Simulation summary

Task: estimate the transition-state theory on optB88-vdW//r2SCAN+rVV10 result for the reaction O-H* + CCTBA → O-Co2(CO)6(C6H10·H)* (CCTBA = dicobalt hexacarbonyl tert-butylacetylene) at a full inhibitor layer of (dimethylamino)trimethylsilane (bound by SiMe3(NMe2) + H* → SiC3H9* + C2H7N; 2.8 per nm²) on amorphous SiO2 film surface with an areal OH density of 4.1/nm² (1.45 nm² cell, gas at 10 Pa) (remark: not checked against measurements; a structure isn't fully relaxed; from a constrained structure, not a true saddle; one patch of a glass that a learned potential made; other bonds change too; the slab has a lower form; with estimated vibrations).
Answer: log10[k(250 °C)/s⁻¹] for the adsorbed precursor state reacting -28.7

Task: estimate the transition-state theory on optB88-vdW//r2SCAN+rVV10 result for the reaction O-[C6H15Si]* + Hf(NMe2)4 → O-Hf(NMe2)3* + [C6H15Si]NMe2 (Hf(NMe2)4 = tetrakis(dimethylamido)hafnium) at a full inhibitor layer of butyl(dimethylamino)dimethylsilane (bound by SiMe2(nBu)(NMe2) + H* → SiC6H15* + C2H7N; 2.5 per nm²) on amorphous HfO2 film surface with an areal OH density of 6.7/nm² (1.19 nm² cell, gas at 10 Pa) (remark: not checked against measurements; from a constrained structure, not a true saddle; one patch of a glass that a learned potential made; with estimated vibrations).
Answer: log10[k(250 °C)/s⁻¹] for the adsorbed precursor state reacting -35.5

Q: What does transition-state theory on rev-vdW-DF2//r2SCAN+rVV10 give for the reaction AlCl3 → AlCl2* + Cl* at a full inhibitor layer of butanethiol (bound by BuSH → C4H9S* + ½ H2; 6.1 per nm²), less one molecule per cell, on bare W(110) (1.48 nm² cell, gas at 10 Pa) (remark: not checked against measurements; from a constrained structure, not a true saddle; the inhibitors move aside, over an unknown barrier; the rate leaves out the wait in a deeper state, so may be far too fast; the reference layer relaxed to a lower form; the top may be a constrained point on the way into the layer; with estimated vibrations)?
A: The log10[k(250 °C)/s⁻¹] for the adsorbed precursor state reacting is 3.0.

Q: What does transition-state theory on optB88-vdW//r2SCAN+rVV10 give for the reaction [C2H6N]* + Mo(cht)(CO)3 → [C2H6N]Mo(cht)(CO)2* + CO (Mo(cht)(CO)3 = tricarbonyl(cycloheptatriene)molybdenum) at a full inhibitor layer of bis(dimethylamino)dimethylsilane (bound by SiMe2(NMe2)2 → SiC4H12N* + C2H6N*; 1.1 per nm²), less one molecule per cell, on clean TiN(100) (1.78 nm² cell, gas at 10 Pa) (remark: not checked against measurements; a spectator ligand has slipped on or left its metal; an unconfirmed saddle; other bonds change too; with estimated vibrations)?
A: The log10[k(250 °C)/s⁻¹] for the adsorbed precursor state reacting is -13.1.